r²SCAN predicts that silver in an interstitial position in β-silicon nitride (q = -1) (remark: such values missed their lab check) has an initial-state N 1s BE shift vs. pristine bulk (one atom, 2.5 Å from defect center) of -0.14 eV, an initial-state N 1s BE shift vs. pristine bulk (one atom, 2.6 Å from defect center) of -0.34 eV, an initial-state N 1s BE shift vs. pristine bulk (one atom, 2.7 Å from defect center) of -0.66 eV, an average initial-state N 1s core-level shift (CLS, binding-energy scale) from pristine bulk for 2 atoms in the shell 2.9 Å from the defect center, lower in value of the shell's 2 environments of -0.37 eV, a nitrogen 1s initial-state chemical shift in binding energy, referenced to the perfect lattice and averaged over the 2 atoms in the higher-valued of 2 distinct sets lying 2.9 Å from the centre of the defect of -0.28 eV and an initial-state N 1s core-level binding-energy shift relative to the perfect crystal, averaged over 2 atoms 3.0 Å from the defect center of -0.66 eV.